Computed values

crystal	case	functional	remark	energy (enthalpy) relative to AcBbA BcCaB stacking [meV per unit cell]
bilayer of α-In2Se3 (fourfold side down) on α-In2Se3 (fourfold side up) in AcBbA AbBcA stacking	under a vertical pressure of 4 GPa, sites lettered from the bottom, anions in capitals	HSE06-D3(BJ) on r2SCAN+rVV10 geometries	not checked against measurements; a layer's own planes slip at some shifts, so it may keep its form only by symmetry; sensitive to the layer spacing, which this method didn't relax	412.87